* amorphous SiO2 with 4.1 OH per nm², band of the bend of OH bonded to Si (mixed with the motion of the slab's own bonds; the lower in wavenumber of 2 such; one mode per cell) at the reacting site before the step O-H* + SiMe3Cl → O-SiMe2Cl* + CH4, 1.5 nm² cell: DFT (PBEsol) (remark: not checked against measurements; one small patch, and a learned potential made the glass; less sure, as it couples to atoms that were held) IR band intensity per simulation cell (electric field along the surface normal) 21 km/mol
* Si(100)-(2×1), with one NH2 and one H on each dimer, and every NH2 on the same side of the row, band of the rock of NH2 bonded to Hf and Si (mixed with the twist of NH2 bonded to Hf and Si; one mode per cell) at the reacting site after the step N-H* + Hf(NEtMe)4 → N-Hf(NEtMe)3* + HNEtMe, 1.2 nm² cell: r2SCAN+rVV10 (remark: not checked against measurements; the product may have lower forms) IR band intensity per simulation cell (electric field along the surface normal) 1.8 km/mol
* bare Ru(0001), band of the up-and-down vibration of H bonded to three Ru (one mode per cell) at the reacting site after the step SiHMe3 → SiMe3* + H*, 1.0 nm² cell: DFT (PBEsol) (remark: not checked against measurements; the product may have lower forms) IR band intensity per simulation cell (electric field along the surface normal) 0.1 km/mol
* amorphous InGaZnO4 with 6.9 OH per nm², band of the Ga-O stretch of OH bonded to Ga (mixed with the Al-C stretch of CH3 bonded to Al; the higher in wavenumber of 2 such; 2 modes per cell) at the reacting site after the step O-H* + O-AlMe2* → (O)2AlMe* + CH4 (earlier: AlMe3 monomer binds at O-H and loses Me as CH4), 1.2 nm² cell: DFT (PBEsol) (remark: not checked against measurements; one small patch, and a learned potential made the glass; another conformer than in r2SCAN+rVV10; the product may have lower forms; rough, from few k-points) total in-plane IR intensity per cell (both components added) 300 km/mol
* bare β-Si3N4(0001), band of the antisymmetric Si-N stretch of N bonded to three Si (mixed with the skeletal bend at Si bonded to three C and N; the higher in wavenumber of 2 such; one mode per cell) at the reacting site after the step SiMe3(NMe2) → SiMe3* + NMe2*, 1.5 nm² cell: DFT (PBEsol) (remark: not checked against measurements; the product may have lower forms) IR band intensity per simulation cell (electric field along the surface normal) 5.4 km/mol